Calculations on K2Ca2SbBi (P4mm, no. 99) with CAM-B3LYP yield a computed band gap of 4.17 eV.